Simulation summary

When neutral Sn_Se (7-fold site) in Cs2Se4Sn2Sr (space group #12) (27-site supercell, all Δμ = 0 relative to the elemental phases) is calculated with MS0 (remark: doubtful: it includes the strain energy of another functional's geometry), the formation energy is 3.64 eV. We ran BLYP on neutral In_i in ordered In0.125Ga0.375Al0.5N (space group #1) (32-site supercell, all Δμ = 0 relative to the elemental phases) (remark: doubtful: it includes the strain energy of another functional's geometry) and found that its formation energy is 12.21 eV. We ran HSE06 on neutral V_Mo (site 1 of 5) in Mo14TaW (space group #123) (32-site supercell, all Δμ = 0 relative to the elemental phases) (remark: doubtful: it includes the strain energy of another functional's geometry) and found that its formation energy is 4.27 eV. We ran HSE06 on neutral Ga_Zn (site 1 of 3) in Ga3GeSr2Zn4 (space group #21) (30-site supercell, all Δμ = 0 relative to the elemental phases) (remark: doubtful: it includes the strain energy of another functional's geometry) and found that its formation energy is -0.39 eV. We ran PET-OMAD-S (machine-learned potential) on neutral Cu_Al (next to 9 Al and 3 Cu) in Al2CuTi (space group #1) (36-site supercell, all Δμ = 0 relative to the elemental phases) and found that its formation energy is -0.03 eV. When neutral Ti_Pt in IrPt2Ti (space group #123) (32-site supercell, all Δμ = 0 relative to the elemental phases) is calculated with PBEsol, the formation energy is -0.30 eV. When neutral O_i in ordered Sc0.625Al0.375N (space group #99) (32-site supercell, all Δμ = 0 relative to the elemental phases) is calculated with r2SCAN+D3(BJ), the formation energy is -0.18 eV. We ran PBEsol on a neutral K-on-Rb antisite (next to 4 Bi, 1 Cs, 3 K and 3 Rb) in CsRb3K2Bi2 (space group P3m1) (32-atom cell, from the pure elements) and found that its formation energy is -0.01 eV. We ran LDA on neutral V_Al (next to 4 Sb) in ordered Ga0.625Al0.375As0.25Sb0.75 (space group #6) (32-site supercell, all Δμ = 0 relative to the elemental phases) (remark: doubtful: it includes the strain energy of another functional's geometry) and found that its formation energy is 2.30 eV. We ran SevenNet-l3i5 (machine-learned potential) on neutral O_i in Cu5Pd3 (space group #65) (supercell of 32 atoms, under palladium-rich conditions) and found that its formation energy is -0.40 eV. We ran HSE06 on neutral V_La in AgCaLaMg (space group #99) (32-site supercell, all Δμ = 0 relative to the elemental phases) (remark: doubtful: it includes the strain energy of another functional's geometry) and found that its formation energy is 1.20 eV. When neutral S_Se (site 2 of 5) in SSe5Sn2Ta (space group #156) (36-site supercell, all Δμ = 0 relative to the elemental phases) is calculated with r2SCAN+D3(BJ), the formation energy is -0.29 eV. We ran HSE06 on neutral Li_i in stillwellite-type lead borophosphate (24-site supercell, all Δμ = 0 relative to the elemental phases) and found that its formation energy is 0.50 eV. We ran HSE06 on neutral V_Sr in InPdSr (space group #187) (36-site supercell, all Δμ = 0 relative to the elemental phases) (remark: doubtful: it includes the strain energy of another functional's geometry) and found that its formation energy is 2.60 eV. We ran r²SCAN on a neutral Ga vacancy (site 2 of 8) in Ga8N3P3Sb2 (space group Pm) (32-atom cell, from the pure elements) (remark: doubtful: it includes the strain energy of another functional's geometry) and found that its formation energy is 2.41 eV. When a neutral Te vacancy (site 2 of 2) in Pb8S3SeTe4 (space group R-3m) (32-atom cell, from the pure elements) is calculated with LDA (remark: doubtful: it includes the strain energy of another functional's geometry), the formation energy is 2.60 eV.